DFT results

Formula, System, Functional, Remark, ΔE_vac (adsorbate-covered minus adsorbate-free surface) [eV]
"hydroxylated α-cristobalite SiO2(101) (single silanols, 4.9 OH/nm²)", "adsorbed product of the step O-Sb(NMe2)2* + H2S → O-Sb(NMe2)(SH)* + HNMe2 (earlier: Sb(NMe2)3 binds at O-H and loses NMe2 as HNMe2), 0.61 nm⁻² coverage", r2SCAN on r2SCAN+rVV10 geometries, the product may have lower forms, -0.47